When K (100) [Im-3m]/SrMoO4 (001) [I41/a] is calculated with r2SCAN+rVV10 with HSE06 band edges (remark: this method failed a lab check: a barrier's change between two metals on one substrate), the Schottky barrier Φn is 0.358 eV and the Schottky barrier Φp is 4.82 eV.